Computed values

| compound | space group | system | theory | remark | result |
|---|---|---|---|---|---|
| 6R-TaS2 | R3m | In substituting for Ta (site 1 of 2), 1 in 8 | HSE06 | doubtful: it includes the strain energy of another functional's geometry | substitution energy 2.85 eV |
| trigonal TaW3Se5Te3 | P3m1, #156 | neutral Se self-interstitial, 48-atom cell, from the pure elements | HSE06 | doubtful: it includes the strain energy of another functional's geometry | formation energy 3.40 eV |
| triclinic Zr2Pd3Te10 | P-1, #2 | neutral Pd vacancy defect (site 1 of 2), 30-atom cell, from the pure elements | r2SCAN+rVV10 | doubtful: it includes the strain energy of another functional's geometry | formation energy 1.73 eV |
| LiCu3 | Pm-3m | - | GGA-PBEsol | - | volume 11.4 Å³/atom |
| MgMnCu2S4 | I-42m | (100) surface, 10.6 Å film | r²SCAN | - | surface energy 0.73 J/m2 |
| In2S2Se | - | 2D sheet | LAK | - | electron affinity 5.74 eV |
| tetragonal ZrNi12 | I4/mmm, #139 | - | HISS | - | density of states within about 0.4 eV of the Fermi level 0.255 states/eV per atom; spin polarisation near the Fermi level 3.47 %; largest spin moment on one atom 0.914 μB |
| monoclinic Fe2Co5 | C2/m, #12 | - | HSE06 | - | calculated band gap 0.00 eV |
| tetragonal Sr2MgAu3Al4 | P-4m2, #115 | neutral Al vacancy defect (site 2 of 3), 30-atom cell, from the pure elements | PET-OMAD-S (machine-learned potential) | - | formation energy 1.70 eV |
| orthorhombic HfV2Mo3Si3 | Amm2, #38 | - | BEEF-vdW | - | density of states within about 0.4 eV of the Fermi level 0.721 states/eV per atom; energy of mixing from HfMoSi and VMoSi in the P-62m structure 26.06 meV/atom |
| rhombohedral ordered Mg0.4Cd0.6S0.6Te0.4 | R3m, #160 | (11-20) surface, 6.4 Å film | SevenNet-l3i5 (machine-learned potential) | - | surface energy 0.30 J/m2 |
| monoclinic ordered Sn0.4Si0.1Ge0.5 | Cm, #8 | neutral Sn vacancy defect (site 3 of 4), 30-atom cell, from the pure elements | r²SCAN | - | formation energy 1.70 eV |